First-principles data

r²SCAN gives EuIr3Ge7 (R-3c) a plasma frequency of 1.81 eV, a rms Fermi velocity of 2.42 ×10⁵ m/s, a resistivity times mean free path of 54.0 ×10⁻¹⁶ Ω m², a lowest plasma frequency of 1.77 eV, a highest plasma frequency of 1.83 eV and a resistivity times mean free path along best axis of 46.1 ×10⁻¹⁶ Ω m².

r²SCAN gives Ca8Rh2Ir (Cm) a plasma frequency of 2.49 eV, a rms Fermi velocity of 3.83 ×10⁵ m/s, a resistivity times mean free path of 32.0 ×10⁻¹⁶ Ω m², a lowest plasma frequency of 2.13 eV, a highest plasma frequency of 3.06 eV and a resistivity times mean free path along best axis of 22.8 ×10⁻¹⁶ Ω m².

r²SCAN gives CoNi5Pt2 (C2/m) a plasma frequency of 5.07 eV, a rms Fermi velocity of 3.41 ×10⁵ m/s, a resistivity times mean free path of 9.17 ×10⁻¹⁶ Ω m², a lowest plasma frequency of 4.91 eV, a highest plasma frequency of 5.29 eV and a resistivity times mean free path along best axis of 8.58 ×10⁻¹⁶ Ω m².

r²SCAN gives DyReB4 (Pbam) a plasma frequency of 2.46 eV, a rms Fermi velocity of 3.06 ×10⁵ m/s, a resistivity times mean free path of 27.1 ×10⁻¹⁶ Ω m², a lowest plasma frequency of 1.85 eV, a highest plasma frequency of 2.88 eV and a resistivity times mean free path along best axis of 20.4 ×10⁻¹⁶ Ω m².

r²SCAN predicts that SrAu2Zn3 (C2/m) has a plasma frequency of 4.54 eV, a rms Fermi velocity of 7.32 ×10⁵ m/s, a resistivity times mean free path of 18.9 ×10⁻¹⁶ Ω m², a lowest plasma frequency of 2.86 eV, a highest plasma frequency of 5.59 eV and a resistivity times mean free path along best axis of 13.0 ×10⁻¹⁶ Ω m².

r²SCAN gives MgNi3B (Pm-3m) a plasma frequency of 3.94 eV, a rms Fermi velocity of 3.23 ×10⁵ m/s, a resistivity times mean free path of 12.3 ×10⁻¹⁶ Ω m² and a spin polarisation of current of 46 %.

r²SCAN predicts that ordered Ba0.5Sr0.5Cu2 (Immm) has a plasma frequency of 4.08 eV, a rms Fermi velocity of 6.39 ×10⁵ m/s, a resistivity times mean free path of 19.6 ×10⁻¹⁶ Ω m², a lowest plasma frequency of 3.54 eV, a highest plasma frequency of 4.42 eV and a resistivity times mean free path along best axis of 16.8 ×10⁻¹⁶ Ω m².

r²SCAN gives Mg2AuSn (P4/mmm) a plasma frequency of 9.03 eV, a rms Fermi velocity of 14.2 ×10⁵ m/s, a resistivity times mean free path of 8.89 ×10⁻¹⁶ Ω m², a lowest plasma frequency of 7.97 eV, a highest plasma frequency of 9.51 eV and a resistivity times mean free path along best axis of 8.14 ×10⁻¹⁶ Ω m².

r²SCAN predicts that Y3CuGa3 (C2/m) has a plasma frequency of 2.29 eV, a rms Fermi velocity of 3.17 ×10⁵ m/s, a resistivity times mean free path of 32.8 ×10⁻¹⁶ Ω m², a lowest plasma frequency of 1.68 eV, a highest plasma frequency of 2.93 eV and a resistivity times mean free path along best axis of 21.3 ×10⁻¹⁶ Ω m².

r²SCAN gives Ca2AgZn7 (P-4m2) a plasma frequency of 6.41 eV, a rms Fermi velocity of 7.98 ×10⁵ m/s, a resistivity times mean free path of 10.3 ×10⁻¹⁶ Ω m², a lowest plasma frequency of 5.62 eV, a highest plasma frequency of 6.77 eV and a resistivity times mean free path along best axis of 9.03 ×10⁻¹⁶ Ω m².

r²SCAN predicts that V3Pd5 (Cmmm) has a plasma frequency of 2.63 eV, a rms Fermi velocity of 1.94 ×10⁵ m/s, a resistivity times mean free path of 15.4 ×10⁻¹⁶ Ω m², a lowest plasma frequency of 2.32 eV, a highest plasma frequency of 2.99 eV and a resistivity times mean free path along best axis of 13.2 ×10⁻¹⁶ Ω m².

r²SCAN+rVV10 gives Ba2SnGeN (P21/m) a plasma frequency of 2.28 eV, a rms Fermi velocity of 4.42 ×10⁵ m/s, a resistivity times mean free path of 42.9 ×10⁻¹⁶ Ω m², a lowest plasma frequency of 0.91 eV, a highest plasma frequency of 3.55 eV and a resistivity times mean free path along best axis of 17.8 ×10⁻¹⁶ Ω m².

r²SCAN predicts that Ca2Au6Ge (P-3m1) has a plasma frequency of 5.10 eV, a rms Fermi velocity of 8.06 ×10⁵ m/s, a resistivity times mean free path of 16.0 ×10⁻¹⁶ Ω m², a lowest plasma frequency of 4.07 eV, a highest plasma frequency of 5.55 eV and a resistivity times mean free path along best axis of 13.9 ×10⁻¹⁶ Ω m².

r²SCAN predicts that PrFeGe3 (I4mm) has a plasma frequency of 3.19 eV, a rms Fermi velocity of 4.99 ×10⁵ m/s, a resistivity times mean free path of 26.5 ×10⁻¹⁶ Ω m², a lowest plasma frequency of 3.17 eV, a highest plasma frequency of 3.22 eV and a resistivity times mean free path along best axis of 23.8 ×10⁻¹⁶ Ω m².

r²SCAN predicts that Ca2La3Ir2 (C2/m) has a plasma frequency of 2.49 eV, a rms Fermi velocity of 3.16 ×10⁵ m/s, a resistivity times mean free path of 26.8 ×10⁻¹⁶ Ω m², a lowest plasma frequency of 2.06 eV, a highest plasma frequency of 2.96 eV and a resistivity times mean free path along best axis of 20.0 ×10⁻¹⁶ Ω m².

r²SCAN gives LaY3 (P63/mmc) a plasma frequency of 2.44 eV, a rms Fermi velocity of 3.01 ×10⁵ m/s, a resistivity times mean free path of 27.3 ×10⁻¹⁶ Ω m², a lowest plasma frequency of 2.13 eV, a highest plasma frequency of 2.95 eV and a resistivity times mean free path along best axis of 20.0 ×10⁻¹⁶ Ω m².

r²SCAN gives Zr3Ni6As5 (Pmmn) a plasma frequency of 2.61 eV, a rms Fermi velocity of 2.82 ×10⁵ m/s, a resistivity times mean free path of 21.9 ×10⁻¹⁶ Ω m², a lowest plasma frequency of 1.98 eV, a highest plasma frequency of 3.34 eV and a resistivity times mean free path along best axis of 14.1 ×10⁻¹⁶ Ω m².

r²SCAN gives Y3Mg3RhPtCu (P-6) a plasma frequency of 3.24 eV, a rms Fermi velocity of 3.20 ×10⁵ m/s, a resistivity times mean free path of 18.5 ×10⁻¹⁶ Ω m², a lowest plasma frequency of 2.56 eV, a highest plasma frequency of 4.29 eV and a resistivity times mean free path along best axis of 10.2 ×10⁻¹⁶ Ω m².

r²SCAN gives Mg2RhIn2 (I41/amd) a plasma frequency of 5.80 eV, a rms Fermi velocity of 7.90 ×10⁵ m/s, a resistivity times mean free path of 12.3 ×10⁻¹⁶ Ω m², a lowest plasma frequency of 4.43 eV, a highest plasma frequency of 6.38 eV and a resistivity times mean free path along best axis of 10.5 ×10⁻¹⁶ Ω m².

r²SCAN gives Ta2RhAl3 (P63/mmc) a plasma frequency of 3.31 eV, a rms Fermi velocity of 3.37 ×10⁵ m/s, a resistivity times mean free path of 16.3 ×10⁻¹⁶ Ω m², a lowest plasma frequency of 2.88 eV, a highest plasma frequency of 4.02 eV and a resistivity times mean free path along best axis of 11.7 ×10⁻¹⁶ Ω m².

r²SCAN predicts that La3Cu2Au4 (C2/m) has a plasma frequency of 4.56 eV, a rms Fermi velocity of 5.42 ×10⁵ m/s, a resistivity times mean free path of 13.5 ×10⁻¹⁶ Ω m², a lowest plasma frequency of 3.86 eV, a highest plasma frequency of 4.92 eV and a resistivity times mean free path along best axis of 11.8 ×10⁻¹⁶ Ω m².

r²SCAN gives Ca2CuSn6 (Amm2) a plasma frequency of 4.74 eV, a rms Fermi velocity of 8.19 ×10⁵ m/s, a resistivity times mean free path of 19.4 ×10⁻¹⁶ Ω m², a lowest plasma frequency of 2.16 eV, a highest plasma frequency of 5.82 eV and a resistivity times mean free path along best axis of 13.2 ×10⁻¹⁶ Ω m².

r²SCAN gives Cu2PtGa (P4/mmm) a plasma frequency of 7.00 eV, a rms Fermi velocity of 7.65 ×10⁵ m/s, a resistivity times mean free path of 8.54 ×10⁻¹⁶ Ω m², a lowest plasma frequency of 5.78 eV, a highest plasma frequency of 7.54 eV and a resistivity times mean free path along best axis of 8.06 ×10⁻¹⁶ Ω m².

r²SCAN predicts that LaAg6Ga2 (P4/mmm) has a plasma frequency of 4.71 eV, a rms Fermi velocity of 6.54 ×10⁵ m/s, a resistivity times mean free path of 15.9 ×10⁻¹⁶ Ω m², a lowest plasma frequency of 4.69 eV, a highest plasma frequency of 4.75 eV and a resistivity times mean free path along best axis of 15.8 ×10⁻¹⁶ Ω m².